First-principles data

With DFT-PBEsol, we obtain for the band of the Hf-Cl stretch of Cl bonded to Hf (mixed with the motion of the slab's own bonds; the higher in wavenumber of 2 such; one mode per cell) at the reacting site after the step N-H* + HfCl4 → N-HfCl3* + HCl on 2×1-reconstructed (100) face of silicon with each row consisting of identically oriented NH₂–Si–Si–H dimers (simulation cell of 1.2 nm²) (remark: the product may have lower forms) a mean internuclear distance r of the bonds taking part in the stretch of 2.320 Å.

Calculations on the band of the Si-N stretch of NH2 bonded to Hf and Si (mixed with the motion of the slab's own bonds; 2 modes per cell) at the reacting site after the step N-H* + HfCl4 → N-HfCl3* + HCl on low-cristobalite SiO₂(101) (NH₂ coverage: 4.9 nm⁻²) (simulation cell of 1.6 nm²) with HSE06-D3(BJ) (remark: one of several forms of this termination; the product may have lower forms) yield a mean internuclear distance r of the bonds taking part in the stretch of 1.740 Å.

With DFT-PBEsol, we obtain for the band of the O-H stretch of OH bonded to Hf (one mode per cell) at the reacting site before the step O-H* + SiMe3Cl → O-SiMe3* + HCl on OH-covered monoclinic HfO₂(1̄11) (2.3 terminal OH nm⁻², 2.3 bridging OH nm⁻²) (simulation cell of 1.3 nm²) a mean internuclear distance r of the bonds taking part in the stretch of 0.972 Å.

Calculations on the band of the Si-O stretch of O bonded to two Al and Si (mixed with the skeletal bend at Si bonded to two C, N and O; one mode per cell) at the reacting site after the step O-H* + SiMe2(NMe2)2 → O-SiMe2(NMe2)* + HNMe2 on surface-hydroxylated α-Al₂O₃(0001) with bridge-bonded OH at an areal density of 15.3 nm⁻² (simulation cell of 1.4 nm²) with rev-vdW-DF2 (remark: the product may have lower forms) yield a mean internuclear distance r of the bonds taking part in the stretch of 1.657 Å.

With r2SCAN+rVV10, we obtain for the band of the antisymmetric N-H stretch of hydrogen-bonded NH2 bonded to Si (the higher in wavenumber of 2 such; one mode per cell) at the reacting site after the step N-MoF5* + N2H4 → N-MoF4(NHNH2)* + HF (earlier: MoF6 binds at N-H and loses F as HF; one surface proton had also moved) on β-Si₃N₄(0001) with 6.0 NH₂/nm² and 6.0 NH/nm² (simulation cell of 1.5 nm²) (remark: the product may have lower forms) a mean internuclear distance r of the bonds taking part in the stretch of 1.006 Å, a longitudinal interatomic force constant (Cartesian IFC) of the bond of 43.4 eV/Å² and a H···N hydrogen-bond length of 2.33 Å.